Calculated properties

HSE06 hybrid DFT run on zircon-type HfSiO4, O vacancy neighboring the Si vacancy (remark: the host may rearrange around v_O–v_Si(+1); v_O–v_Si can rearrange into a lower defect) finished: metastable transition level above valence band (+1/0) = 2.64 eV, metastable transition level below conduction band (+1/0) = 4.60 eV
r2SCAN+U run on Mg2NiTa2O8 (C2/c), (100) surface, ending in half a plane of Ni over O finished: outer atoms move out from slab middle (Ni) = -0.48 Å
r2SCAN with HSE06 band edges run on BaZn2(AsO4)2 (P21/c), F on O's site, site 4e at 0.44 0.64 0.62 finished: zero phonon line (hole capture at charge -1) = 2.93 eV, relaxation energy (hole capture at charge -1) = 1.33 eV, mean phonon energy (hole capture at charge -1) = 41 meV, lower bound on the Huang Rhys factor (hole capture at charge -1) = 32.3, classical barrier to nonradiative capture (hole capture at charge -1) = 0.49 eV, emission peak if radiative (hole capture at charge -1) = 1.61 eV
r2SCAN with HSE06 band edges run on NdPS (Pnma), Nd vacancy, site 4c at 0.02 0.25 0.15, in the growth that favours it most (remark: further charges may be stable) finished: formation energy with Fermi level at valence band top (charge -1) = 3.17 eV, formation energy with Fermi level at valence band top (charge -2) = 3.94 eV, formation energy with Fermi level at valence band top (charge -3) = 4.90 eV